Computed values

DFT (PBEsol) run on rhombohedral BiAlO3 (R3c), Sn substituting for Al, 25% Sn finished: cell parameter a = 5.477 Å, lattice constant c = 13.46 Å, mean distance between the dopant and its 6 nearest neighbours = 2.054 Å, change in average atomic volume = 6.004 %